Calculated properties

## Ag(311) surface [Fm$\bar{3}$m], 8.6-Å-thick slab
r2SCAN+SOC results
remark: doubtful: it includes the strain energy of another functional's geometry
surface energy per unit area: 1.09 J m⁻²
lab value: Ag (Fm-3m): mean surface energy = 1.12 J/m² (solid at melting point)

## Pd$_{3}$AuSb$_{8}$(0001) surface [R$\bar{3}$], 11.3-Å-thick slab
HSE results
remark: doubtful: it includes the strain energy of another functional's geometry
surface energy per unit area: 0.88 J m⁻²

## Sc$_{2}$CoAl$_{4}$Ge$_{2}$(100) surface [I4/mmm], 6.0-Å-thick slab
r²SCAN results
surface energy per unit area: 1.52 J m⁻²

## BaAu2 [I41/amd], (110) surface, 7.8 Å film
HSE results
remark: doubtful: it includes the strain energy of another functional's geometry
surface energy per unit area: 0.45 J m⁻²